VTaO4(0 0 1) slab (P21/c, #14), slab thickness = 7.5 Å by GGA-PBEsol -> magnetic moment per atom 0.33 μ_B/atom
Sc4V3FeO12 (P-1, #2) by r²SCAN -> magnetic moment per atom 0.52 μ_B/atom
CoAlGe(1 0 0) slab (P4/nmm, #129), slab thickness = 11.7 Å by SOGGA -> magnetic moment per atom 0.03 μ_B/atom
Mn4CoAl5 (P4/mmm), (110) surface, 7.8 Å film by GGA-PBEsol -> magnetic moment per atom 1.03 μ_B/atom
Hf2Au3Cu, (110) film, about 7 Å thick, with Hg for the outermost Au by BEEF-vdW (remark: doubtful: the run may have ended in a false, metastable or unconverged electronic or spin state) -> magnetic moment per atom 0.05 μ_B/atom
RhCo3Ni2(11-20) slab (P3m1, #156), slab thickness = 6.3 Å by GGA-PBEsol -> magnetic moment per atom 1.23 μ_B/atom
CoNi4 (I4/m, #87) by r2SCAN+rVV10 -> magnetic moment per atom 0.96 μ_B/atom
fergusonite cerium niobate(0 1 0) slab, slab thickness = 16.8 Å by GGA-PBEsol -> magnetic moment per atom 0.17 μ_B/atom
Cs2UI6 (Fm-3m) by rMS-RPBEl -> magnetic moment per atom 0.22 μ_B/atom
Cs2IrOCl5(0 0 1) slab (Cmcm, #63), slab thickness = 12.9 Å by HSE -> magnetic moment per atom 0.22 μ_B/atom
PrAgSb2(1 0 0) slab (P4/nmm, #129), slab thickness = 4.3 Å by optB86b-vdW+U+SOC -> magnetic moment per atom 0.52 μ_B/atom
Fe3Co4Ge2(0001) slab (P-3m1, #164), slab thickness = 14.8 Å by GGA-PBEsol -> magnetic moment per atom 1.47 μ_B/atom